First-principles data

- Ta₃WS₆Se₂ in No. 44: r²SCAN+D3(BJ) unit cell dimension a 3.317 Å, lattice parameter b 24.62 Å, c 5.741 Å
- chalcopyrite AgGaS₂ in No. 122: DFT-PBEsol unit cell dimension a 5.650 Å, c 10.49 Å, theoretical density 4.796 g/cm³, mean NN distance 2.340 Å, shortest interatomic contact 2.287 Å [experiment: a = 5.755 Å, density = 4.58 g/cm³]